Simulation summary

HfO₄Zr (Pc), hydrogen interstitial complexed with carbon at the oxygen position, on the O sublattice with 2 Hf and 2 Zr neighbours, average bond length 2.19 Å, total magnetization 1 μB for q = -2 and 0 μB for q = -3, in a metastable structure at q = -2
functional: DD-r2SCAN
remark: one charge is never the lowest (negative U)
transition level above valence band (-2/-3): 3.40 eV
transition level below conduction band (-2/-3): 2.93 eV

Zn_S in free-standing monolayer 2H-WS₂
functional: dielectric-dependent range-separated hybrid r2SCAN
remark: such values missed their lab check
transition level above valence band (+1/0): 0.73 eV
transition level below conduction band (+1/0): 2.20 eV
transition level relative to the vacuum level (+1/0): -5.70 eV
transition level above valence band (0/-1): 2.09 eV
transition level below conduction band (0/-1): 0.84 eV
transition level relative to the vacuum level (0/-1): -4.34 eV

single interstitial Co atom in a-ZrSiO₄, ensemble mean over amorphous models, lowest-energy site in each
functional: PBEsol on r2SCAN geometries
remark: not checked against measurements; a learned potential made the glass
transition level above valence band (+3/+2): 0.40 eV
transition level above valence band (+2/+1): 2.13 eV

monoclinic Ga₂O₃, hydrogen interstitial complexed with iron at the gallium position, lowest-energy structure taken separately for each charge
functional: r2SCAN
remark: the pair may not be bound; not checked against measurements
transition level above valence band (+2/+1): 0.16 eV
pressure coefficient of the transition level's height above the valence band (+2/+1): 13 meV/GPa
pressure coefficient of the transition level's depth below the conduction band (+2/+1): 32 meV/GPa

an extra Rh atom in amorphous Ga2O3, mean over cells' lowest sites
functional: r2SCAN+rVV10 on r2SCAN geometries
remark: not checked against measurements; a learned potential made the glass; charge or spin leaves the guest in some cells; inside a band
transition level above valence band (0/-1): 2.73 eV

wurtzite AlN (P6₃mc), zirconium at the aluminum position complexed with zinc at the aluminum position, lowest-energy structure taken separately for each charge
functional: r2SCAN
remark: its two charges lie on unlike sites or axes; not checked against measurements
transition level above valence band (0/-1): 4.50 eV
pressure coefficient of the transition level's height above the valence band (0/-1): 8 meV/GPa
pressure coefficient of the transition level's depth below the conduction band (0/-1): 34 meV/GPa

Al₃InP₄ (P-43m), iridium at the aluminum position, alloy with ordered site occupancies
functional: r2SCAN with HSE06 band edges
remark: spin-orbit coupling matters here, and is left out; less sure for a partly filled d or f shell; the host's gap may be too narrow
transition level above valence band (+2/+1): 0.38 eV
transition level below conduction band (+2/+1): 2.02 eV
transition level above valence band (+1/0): 0.95 eV
transition level below conduction band (+1/0): 1.45 eV
transition level above valence band (0/-1): 1.67 eV
transition level below conduction band (0/-1): 0.73 eV

3C-SiC (F-43m), Zn on Si's site, net spin 3 μB at charge +1 and 2 μB at charge 0
functional: HISS
remark: this method missed its lab check
transition level above valence band (+1/0): 0.54 eV
transition level below conduction band (+1/0): 2.21 eV